Computed values

1. zinc blende gallium arsenide (F-43m, cubic), hydrogen–silicon complex (H(i)–Si(Ga)), charge 0, atom: Si with 1 H at 1.53 Å and 4 As at 2.39 to 2.80 Å, part of the defect: r2SCAN meta-GGA Bader charge of Si (ground state) 1.55 e